Calculated properties

When Cu1 S2 Sc1 (P3m1, #156) is calculated with PBE, the ε(0) is 21. We ran PBE on Be1 Cd1 Pb2 Ti1 (P4/nmm, #129) (remark: doubtful) and found that its magnetization M is 0.1 μB/atom. We ran PBE on Ge2 Ir1 Ni1 Pd2 (P-4m2, #115) (+0.8% uniaxial strain along [001]) and found that its mean transverse strain ε_trans is -0.300 %. When ordered Hf0.25Ti0.75O2 (C2/m, #12) (+1% biaxial strain in the (100) plane) is calculated with GFN1-xTB (tight binding) (remark: doubtful), the CBM effective mass is 1.31 m₀. When La3 Sn4 (Cmcm, #63) (-0.75% uniaxial strain along [010]) is calculated with PBE, the density of states within about 0.4 eV of the Fermi energy is 0.528 states/eV per atom, the total energy per atom referenced to zero strain is 0.465 meV atom⁻¹ and the uniaxial stress (tension positive) is -0.601 GPa. We ran PBEsol on C1 Ge2 Si2 Sn1 (I-4m2, #119) (+1.6% biaxial strain in the (001) plane, other dimensions held) and found that its average in-plane stress (tensile positive) is 2.566 GPa. When As1 In1 N1 V1 (P3m1, #156) is calculated with LDA (remark: doubtful), the average volume per atom is 16 Å3/atom. When Al4P3As (Pm) is calculated with PBEsol, the speed of sound (longitudinal, polycrystalline) is 7.167 km/s, the S-wave velocity of the polycrystalline material is 3.952 km/s and the Debye temperature Θ_D from the average sound velocity is 474.9 K.